ordered Si<sub>0.5</sub>Ge<sub>0.5</sub> (F-43m), Ge primary knock-on atom (PKA), bonded to 4 Si, 144-atom cell at 0 K, kicked about 3° off [111], 68° from pointing at a bonded neighbour, on a line that passes 2.1 Å from the Si atom 4.1 Å ahead, one trajectory after a recoil of 13.1 eV by r2SCAN molecular dynamics -> residual Ge vacancy count 1, residual Si vacancy count 0.00, number of displaced atoms remaining (interstitial, off-site or antisite) 1, number of atoms that replaced another atom of the same element 0.00, distance between the initial and final positions of the primary knock-on atom (PKA) 4.7 angstrom